1. NiCoSi(001) slab (Pnma), Ni termination above Si: r2SCAN mean in-plane tensile surface stress 3.8 N/m
2. Ni$_2$Co$_5$(112) slab (C2/m), Ni2Co5 termination above Ni2Co5: r2SCAN mean in-plane tensile surface stress 2.2 N/m
3. GaTh$_2$(211) slab (I4/mcm), Ga termination above Th: r2SCAN mean in-plane tensile surface stress 1.3 N/m
4. Ta$_5$Si(110) slab (Cmmm), half a layer of Si termination above Ta: r2SCAN mean in-plane tensile surface stress 4.4 N/m
5. Al (Im-3m), (100) surface, ending in half a plane of Al over Al: r2SCAN mean in-plane tensile surface stress 1.7 N/m
6. ZnRu$_3$Mn$_3$P$_4$(11$\bar{2}$0) slab (P$\bar{6}$m2), P termination above Ru: r2SCAN mean in-plane tensile surface stress 2.9 N/m
7. Ti$_5$Si$_4$(001) slab (Pnma), 4 Ti termination above Si: r2SCAN mean in-plane tensile surface stress 0.8 N/m
8. Ca$_3$SiO(011) slab (Imma), half a layer of O termination above 2 Ca: r2SCAN mean in-plane tensile surface stress -0.6 N/m